HgAg2ICl3 [Cm, No. 8] | r2SCAN+rVV10 shifted to the HSE06 gap | refractive index at long wavelengths 2.18 | electronic permittivity 4.74 | refractive index at 589 nm 2.30 | birefringence at long wavelengths 0.263 | birefringence at 589 nm 0.342 | onset of direct absorption at 1 per μm 2.72 eV
ZnCaBr4 [Cmcm, No. 63] | r2SCAN+rVV10 shifted to the HSE06 gap | refractive index at long wavelengths 1.83 | electronic permittivity 3.34 | refractive index at 589 nm 1.86 | birefringence at long wavelengths 0.040 | birefringence at 589 nm 0.042 | Abbe number 32
MgBi4Te7 [P-3m1, No. 164] | r2SCAN+rVV10 shifted to the HSE06 gap | refractive index at long wavelengths 4.48 | electronic permittivity 20.1 | refractive index at 589 nm 6.47 | birefringence at long wavelengths 0.141 | birefringence at 589 nm 0.170 | onset of direct absorption at 1 per μm 1.25 eV
NbK6As3O [P213, No. 198] | r2SCAN+rVV10 shifted to the HSE06 gap | refractive index at long wavelengths 2.38 | electronic permittivity 5.66 | refractive index at 589 nm 3.34 | onset of direct absorption at 1 per μm 1.98 eV | theoretical onset above band gap 0.23 eV | onset of direct absorption at 10 per μm 2.08 eV
NaMgSbCl6 [P-31c] | r2SCAN+rVV10 shifted to the HSE06 gap | refractive index at long wavelengths 1.93 | electronic permittivity 3.74 | refractive index at 589 nm 2.00 | birefringence at long wavelengths 0.052 | birefringence at 589 nm 0.056 | Abbe number 18
TaPbF7 [P21/m, No. 11] | r2SCAN shifted to the HSE06 gap+SOC | refractive index at long wavelengths 1.70 | electronic permittivity 2.88 | refractive index at 589 nm 1.72 | birefringence at long wavelengths 0.014 | birefringence at 589 nm 0.015 | Abbe number 50
AlScBi2O6 [P21/c, No. 14] | r2SCAN shifted to the HSE06 gap | refractive index at long wavelengths 2.42 | electronic permittivity 5.84 | refractive index at 589 nm 2.52 | birefringence at long wavelengths 0.044 | birefringence at 589 nm 0.050 | Abbe number 19
CsTl2UCl6 [R3] | r2SCAN+U shifted to the HSE06 gap | refractive index at long wavelengths 1.76 | electronic permittivity 3.10 | refractive index at 589 nm 1.81 | birefringence at long wavelengths 0.013 | birefringence at 589 nm 0.013 | Abbe number 17
C22H24CdCl2N8O2S2 [P-1, No. 2] | r2SCAN+rVV10 shifted to the HSE06 gap | refractive index at long wavelengths 1.83 | electronic permittivity 3.36 | refractive index at 589 nm 1.89 | birefringence at long wavelengths 0.408 | birefringence at 589 nm 0.479 | Abbe number 20
MgCuRbS2 [Cmme, No. 67] | r2SCAN+rVV10 shifted to the HSE06 gap | refractive index at long wavelengths 2.04 | electronic permittivity 4.17 | refractive index at 589 nm 2.12 | birefringence at long wavelengths 0.047 | birefringence at 589 nm 0.058 | Abbe number 19
Rb2TiSeS2 [Cmcm] | r2SCAN+rVV10 shifted to the HSE06 gap | refractive index at long wavelengths 2.29 | electronic permittivity 5.22 | refractive index at 589 nm 2.84 | birefringence at long wavelengths 0.297 | birefringence at 589 nm 1.275 | onset of direct absorption at 1 per μm 2.05 eV
C12H13NO6 [P-1, No. 2] | r2SCAN+rVV10 shifted to the HSE06 gap | refractive index at long wavelengths 1.72 | electronic permittivity 2.97 | refractive index at 589 nm 1.77 | birefringence at long wavelengths 0.387 | birefringence at 589 nm 0.435 | Abbe number 21
C22H32N2O11 [P1, No. 1] | r2SCAN+rVV10 shifted to the HSE06 gap | refractive index at long wavelengths 1.65 | electronic permittivity 2.72 | refractive index at 589 nm 1.68 | birefringence at long wavelengths 0.086 | birefringence at 589 nm 0.099 | Abbe number 35
Pb5P3O12I [P63/m, No. 176] | r2SCAN shifted to the HSE06 gap+SOC | refractive index at long wavelengths 2.15 | electronic permittivity 4.61 | refractive index at 589 nm 2.24 | birefringence at long wavelengths 0.022 | birefringence at 589 nm 0.032 | onset of direct absorption at 1 per μm 3.59 eV
dilead trioxide [Pmn21, No. 31] | r2SCAN shifted to the HSE06 gap | refractive index at long wavelengths 2.75 | electronic permittivity 7.57 | refractive index at 589 nm 3.22 | birefringence at long wavelengths 0.178 | birefringence at 589 nm 0.925 | onset of direct absorption at 1 per μm 1.37 eV
Gd2GeO5 [P21/c] | r2SCAN shifted to the HSE06 gap | refractive index at long wavelengths 1.92 | electronic permittivity 3.67 | refractive index at 589 nm 1.94 | birefringence at long wavelengths 0.028 | birefringence at 589 nm 0.030 | Abbe number 46 [experiment: refractive index = 1.941]
Na3CuBr4 [I-42m] | r2SCAN+rVV10 shifted to the HSE06 gap | refractive index at long wavelengths 1.63 | electronic permittivity 2.67 | refractive index at 589 nm 1.66 | birefringence at long wavelengths 0.004 | birefringence at 589 nm 0.004 | Abbe number 29
C18H11BF2N2O2 [P21, No. 4] | r2SCAN+rVV10 shifted to the HSE06 gap | refractive index at long wavelengths 2.03 | electronic permittivity 4.11 | refractive index at 589 nm 2.47 | birefringence at long wavelengths 0.668 | birefringence at 589 nm 1.190 | onset of direct absorption at 1 per μm 2.37 eV
UIn2Br6 [P21/c, No. 14] | r2SCAN+U shifted to the HSE06 gap | refractive index at long wavelengths 2.00 | electronic permittivity 3.99 | refractive index at 589 nm 2.08 | birefringence at long wavelengths 0.011 | birefringence at 589 nm 0.013 | onset of direct absorption at 1 per μm 2.71 eV
ordered Rb0.5K1.5S [Pmc21, No. 26] | r2SCAN+rVV10 shifted to the HSE06 gap | refractive index at long wavelengths 1.83 | electronic permittivity 3.37 | refractive index at 589 nm 1.90 | birefringence at long wavelengths 0.017 | birefringence at 589 nm 0.021 | Abbe number 16
MgCaSbI [R-3m, No. 166] | r2SCAN+rVV10 shifted to the HSE06 gap | refractive index at long wavelengths 2.52 | electronic permittivity 6.33 | refractive index at 589 nm 2.78 | birefringence at long wavelengths 0.032 | birefringence at 589 nm 0.077 | onset of direct absorption at 1 per μm 3.15 eV
InAgF4 [C2/c, No. 15] | r2SCAN shifted to the HSE06 gap | refractive index at long wavelengths 1.59 | electronic permittivity 2.51 | refractive index at 589 nm 1.60 | birefringence at long wavelengths 0.020 | birefringence at 589 nm 0.018 | Abbe number 39
yttrium(III) oxide [R-3c, No. 167] | r2SCAN shifted to the HSE06 gap | refractive index at long wavelengths 1.91 | electronic permittivity 3.64 | refractive index at 589 nm 1.94 | birefringence at long wavelengths 0.043 | birefringence at 589 nm 0.046 | Abbe number 44 [experiment: Y2O3 (Ia-3): refractive index = 1.92 (mean index), electronic permittivity = 3.64]
SnPO4F [Pnma, No. 62] | r2SCAN shifted to the HSE06 gap | refractive index at long wavelengths 1.62 | electronic permittivity 2.63 | refractive index at 589 nm 1.64 | birefringence at long wavelengths 0.051 | birefringence at 589 nm 0.056 | Abbe number 64